Computed values

| compound | case | functional | remark | result |
|---|---|---|---|---|
| aqueous cleavage of the Si-N bond of SiH-NH at a corner of the cage Si4(NH)6, whose other corners bear H (a cluster model of silicon nitride) by acid hydrolysis with H3O⁺ | 3 added explicit waters, c(etchant) = 1 mol/L, associative path instead of the lowest path located | LC-ωPBE-D3(BJ)/SMD//B3LYP-D4 | this method missed its lab check; rough, as a constrained structure stands in for a saddle; a structure keeps a stray imaginary mode; ωB97M-V's Si-N barriers are far below those from measured etch rates | Gibbs energy barrier at 25 °C (largest rise from the reactants or any minimum reached first) 12.3 kJ/mol |
| breaking of the Si-O bond in a cluster model of SiO2, Si(OH)2F-OSiH3, on reaction with H2F3⁻ in the aqueous phase | 3 additional explicit H₂O, etchant at 1 mol L⁻¹, associative reaction path | ωB97M-V/C-PCM//B3LYP-D4 | this method missed its lab check | Gibbs energy barrier at 25 °C (largest rise from the reactants or any minimum reached first) 41.3 kJ/mol; log10 of the Eyring rate per bond in s⁻¹ (25 °C, 1 mol/L of etchant) 5.6 |
| Ge(SiH3)(OH)2-SiH3 + HO2⁻ reaction in aqueous solution (Ge–Si bond oxidation, SiGe cluster model) | 1 M etchant solution, multistep oxidation mechanism, no additional H₂O modeled explicitly | ωB97M-V/C-PCM//B3LYP-D4 | this method missed its lab check; with so few waters the separated reactants lie too high, so the etchant seems too reactive; ωB97M-V's barriers for Ge and SiGe are far above those from measured etch rates | Gibbs energy barrier at 25 °C (largest rise from the reactants or any minimum reached first) 41.8 kJ/mol; log10 of the Eyring rate per bond in s⁻¹ (25 °C, 1 mol/L of etchant) 5.5 |
| the aqueous cleavage of the Si-Si bond of SiH(SiH3)(OH)-SiH3 (a cluster model of silicon) by HF2⁻ | 3 further explicit waters, etchant at 1 mol/L, associative path | ωB97M-V/SMD//B3LYP-D4 | this method missed its lab check | Gibbs energy barrier at 25 °C (largest rise from the reactants or any minimum reached first) 61.0 kJ/mol; log10 of the Eyring rate per bond in s⁻¹ (25 °C, 1 mol/L of etchant) 2.1; log10 of the second-order Eyring rate constant per bond in L mol⁻¹ s⁻¹ (25 °C, dilute limit) 2.1 |
| aqueous cleavage of the Hf-O bond of Hf(OH)3-OZr(OH)3 (a cluster model of doped or mixed HfO2) by F⁻ | 3 additional explicit waters, etchant concentration 1 mol L⁻¹, via initial coordination of the entering ligand to the metal, not the lowest route located | PBE0-D3(BJ)/SMD//B3LYP-D4 | this method missed its lab check; the metal has fewer neighbors than in many solids, so may react far more easily than its film; the metal may hold too few waters; ωB97M-V's barriers on metals are below measured ones; forms with a further bridge, which can be much lower, were left out | Gibbs energy barrier at 25 °C (largest rise from the reactants or any minimum reached first) 54.5 kJ/mol |
| aqueous HO2⁻ etch step that breaks the Si-O bond of the SiO2 model cluster SiF3-OSiH3 but not the etchant's O-O bond | 3 added explicit waters, c(etchant) = 1 mol/L, associative path instead of the lowest path located | ωB97M-V/C-PCM//B3LYP-D4 | this method missed its lab check; rough, as a constrained structure stands in for a saddle | Gibbs energy barrier at 25 °C (largest rise from the reactants or any minimum reached first) 74.3 kJ/mol |
| cleavage of the Ge–Si bond by aqueous F⁻ in the GeH(GeH3)(SiH3)-SiH3 cluster model of SiGe | with 3 extra water molecules treated explicitly, 1 mol L⁻¹ etchant, direct pathway involving no adduct | ωB97M-V/C-PCM//B3LYP-D4 | this method missed its lab check; ωB97M-V's barriers for Ge and SiGe are far above those from measured etch rates | Gibbs energy barrier at 25 °C (largest rise from the reactants or any minimum reached first) 179.3 kJ/mol; log10 of the Eyring rate per bond in s⁻¹ (25 °C, 1 mol/L of etchant) -18.6 |
| breaking of the Ge-S bond in a cluster model of GeS2, GeH2(OH)-SGeH3, on reaction with HBr in the aqueous phase | adduct-free direct pathway, 1 M etchant as a preformed complex, 3 added explicit waters | r2SCAN-D4/SMD//B3LYP-D4 | this method missed its lab check | Gibbs energy barrier at 25 °C (largest rise from the reactants or any minimum reached first) 66.5 kJ/mol; log10 of the Eyring rate per bond in s⁻¹ (25 °C, 1 mol/L of preassociated etchant) 1.1 |